DFT results

Q: What does DFT-r2SCAN give for NiCo3Si4 in R3?
A: The median-to-maximum ratio of the plasma frequencies along the three principal axes is 1, the solar absorptance of a flat surface is 55 %, the visible light transmission (VLT) at 10 nm film thickness is 25 %, the localized surface plasmon resonance quality factor −ε_1/ε_2 at 300 nm is 0.00, the optical reflectivity at a wavelength of 300 nm is 38 % and the ΔR between polarizations at 300 nm is 0 points.

Q: What does DFT-r2SCAN give for Sc4Zr2SiS5 in C2/m?
A: The median-to-maximum ratio of the plasma frequencies along the three principal axes is 0.86, the solar absorptance of a flat surface is 44 %, the visible light transmission (VLT) at 200 nm film thickness is 0.00 %, the localized surface plasmon resonance quality factor −ε_1/ε_2 at 555 nm is 0.00, the optical reflectivity at a wavelength of 555 nm is 32 % and the ΔR between polarizations at 555 nm is 12 points.

Task: estimate the DFT-r2SCAN result for TiW6Re3 in P4/nmm.
Answer: median-to-maximum ratio of the plasma frequencies along the three principal axes 1, solar absorptance of a flat surface 37 %, visible light transmission (VLT) at 10 nm film thickness 20 %, localized surface plasmon resonance quality factor −ε_1/ε_2 at 633 nm 0.00, optical reflectivity at a wavelength of 633 nm 50 % and ΔR between polarizations at 633 nm 1 points

Task: estimate the DFT-r2SCAN result for Nb5Te4 in I4/m.
Answer: median-to-maximum ratio of the plasma frequencies along the three principal axes 0.79, solar absorptance of a flat surface 47 %, visible light transmission (VLT) at 10 nm film thickness 27 %, localized surface plasmon resonance quality factor −ε_1/ε_2 at 633 nm 0.00, optical reflectivity at a wavelength of 633 nm 49 % and ΔR between polarizations at 633 nm 7 points

Task: estimate the r2SCAN+rVV10 result for LaSb9As in P4/nmm.
Answer: median-to-maximum ratio of the plasma frequencies along the three principal axes 1, solar absorptance of a flat surface 12 %, visible light transmission (VLT) at 10 nm film thickness 21 %, localized surface plasmon resonance quality factor −ε_1/ε_2 at 532 nm 3.44, optical reflectivity at a wavelength of 532 nm 90 % and ΔR between polarizations at 532 nm 1 points

Task: estimate the DFT-r2SCAN result for MnP-type platinum monogermanide in Pnma.
Answer: median-to-maximum ratio of the plasma frequencies along the three principal axes 0.88, solar absorptance of a flat surface 46 %, visible light transmission (VLT) at 10 nm film thickness 21 %, localized surface plasmon resonance quality factor −ε_1/ε_2 at 633 nm 0.00, optical reflectivity at a wavelength of 633 nm 48 % and ΔR between polarizations at 633 nm 5 points

Q: What does DFT-r2SCAN give for PdHo2Ge6 in Amm2?
A: The median-to-maximum ratio of the plasma frequencies along the three principal axes is 0.90, the solar absorptance of a flat surface is 38 %, the visible light transmission (VLT) at 10 nm film thickness is 22 %, the localized surface plasmon resonance quality factor −ε_1/ε_2 at 633 nm is 0.12, the optical reflectivity at a wavelength of 633 nm is 61 % and the ΔR between polarizations at 633 nm is 18 points.

Task: estimate the DFT-r2SCAN result for RhTe2 (rhodium ditelluride) in R-3m.
Answer: median-to-maximum ratio of the plasma frequencies along the three principal axes 1, solar absorptance of a flat surface 48 %, localized surface plasmon resonance quality factor −ε_1/ε_2 at 1064 nm 0.34, optical reflectivity at a wavelength of 1064 nm 61 % and ΔR between polarizations at 1064 nm 13 points

Task: estimate the DFT-r2SCAN result for Li6GeSbS2 in I4/mmm.
Answer: median-to-maximum ratio of the plasma frequencies along the three principal axes 1, solar absorptance of a flat surface 45 %, visible light transmission (VLT) at 10 nm film thickness 73 %, localized surface plasmon resonance quality factor −ε_1/ε_2 at 633 nm 0.87, optical reflectivity at a wavelength of 633 nm 55 % and ΔR between polarizations at 633 nm 53 points

Q: What does DFT-r2SCAN give for Ni4MgCa in F-43m?
A: The median-to-maximum ratio of the plasma frequencies along the three principal axes is 1, the solar absorptance of a flat surface is 35 %, the visible light transmission (VLT) at 10 nm film thickness is 30 %, the localized surface plasmon resonance quality factor −ε_1/ε_2 at 633 nm is 0.55, the optical reflectivity at a wavelength of 633 nm is 64 % and the ΔR between polarizations at 633 nm is 0 points.

Task: estimate the r2SCAN+rVV10 result for Ba3LaZr2Ti2N8 in Pm.
Answer: median-to-maximum ratio of the plasma frequencies along the three principal axes 0.84, solar absorptance of a flat surface 76 %, visible light transmission (VLT) at 10 nm film thickness 74 %, localized surface plasmon resonance quality factor −ε_1/ε_2 at 1550 nm 0.00, optical reflectivity at a wavelength of 1550 nm 36 % and ΔR between polarizations at 1550 nm 21 points

Q: What does DFT-r2SCAN give for TiHfSc4N6 in C2/m?
A: The median-to-maximum ratio of the plasma frequencies along the three principal axes is 0.99, the solar absorptance of a flat surface is 51 %, the visible light transmission (VLT) at 200 nm film thickness is 12 %, the localized surface plasmon resonance quality factor −ε_1/ε_2 at 555 nm is 0.00, the optical reflectivity at a wavelength of 555 nm is 8 % and the ΔR between polarizations at 555 nm is 1 points.

Q: What does r2SCAN+rVV10 give for Ta3As2 in I4/mmm?
A: The median-to-maximum ratio of the plasma frequencies along the three principal axes is 1, the solar absorptance of a flat surface is 45 %, the visible light transmission (VLT) at 10 nm film thickness is 18 %, the localized surface plasmon resonance quality factor −ε_1/ε_2 at 633 nm is 0.00, the optical reflectivity at a wavelength of 633 nm is 54 % and the ΔR between polarizations at 633 nm is 7 points.

Q: What does DFT-r2SCAN give for Li3BC2 in P-3m1?
A: The median-to-maximum ratio of the plasma frequencies along the three principal axes is 1, the solar absorptance of a flat surface is 47 %, the visible light transmission (VLT) at 10 nm film thickness is 76 %, the localized surface plasmon resonance quality factor −ε_1/ε_2 at 633 nm is 1.63, the optical reflectivity at a wavelength of 633 nm is 59 % and the ΔR between polarizations at 633 nm is 67 points.

Q: What does DFT-r2SCAN give for Nb5Se4 in I4/m?
A: The median-to-maximum ratio of the plasma frequencies along the three principal axes is 0.76, the solar absorptance of a flat surface is 44 %, the visible light transmission (VLT) at 10 nm film thickness is 26 %, the localized surface plasmon resonance quality factor −ε_1/ε_2 at 633 nm is 0.00, the optical reflectivity at a wavelength of 633 nm is 53 % and the ΔR between polarizations at 633 nm is 7 points.

Task: estimate the DFT-r2SCAN result for Sc6HfZr6TaN16 in R-3m.
Answer: median-to-maximum ratio of the plasma frequencies along the three principal axes 1, solar absorptance of a flat surface 62 %, visible light transmission (VLT) at 10 nm film thickness 85 %, localized surface plasmon resonance quality factor −ε_1/ε_2 at 633 nm 0.00, optical reflectivity at a wavelength of 633 nm 11 % and ΔR between polarizations at 633 nm 2 points

Q: What does DFT-r2SCAN give for Ta8CN7 in Fm-3m?
A: The median-to-maximum ratio of the plasma frequencies along the three principal axes is 1, the solar absorptance of a flat surface is 12 %, the visible light transmission (VLT) at 10 nm film thickness is 25 %, the localized surface plasmon resonance quality factor −ε_1/ε_2 at 633 nm is 2.67, the optical reflectivity at a wavelength of 633 nm is 88 % and the ΔR between polarizations at 633 nm is 0 points.